DFT results

| compound | system | theory | remark | result |
|---|---|---|---|---|
| an O vacancy with added 2 H near the interface of amorphous Al2O3 on amorphous InGaZn4O7 | 0.7 Å into the amorphous Al2O3 from interface 1 | r²SCAN | one site in one model; one charge is only metastable; includes a wider rearrangement of the stack; the same calculation in HSE06 missed its lab check | transition level above valence band of amorphous InGaZn4O7 (+2/0) 2.36 eV |
| N_O + H near the interface of amorphous HfO2 on amorphous InGaZn4O7 | in the amorphous InGaZn4O7, 2.7 Å away from interface 1 | r²SCAN | one site in one model; a metastable level in HSE06; the glass itself may hold the carrier; the passivant doesn't stay bonded at the defect; includes a wider rearrangement of the stack; its depth differs with its charge; the same calculation in HSE06 missed its lab check | transition level above valence band of amorphous InGaZn4O7 (+4/+3) 1.13 eV; transition level above valence band of amorphous InGaZn4O7 (+3/+2) 1.30 eV; transition level above valence band of amorphous InGaZn4O7 (+2/+1) 0.03 eV |